Computed values

Crystal & Symmetry & Theory & Remark & Energy of mixing ΔE$_{mix}$ (reference states: CsF and CsCl, both in space group Fm-3m) [meV/atom] \\
\hline
cubic Cs$_{4}$Cl$_{3}$F & Pm-3m & WC & doubtful: it includes the strain energy of another functional's geometry & 54.88 \\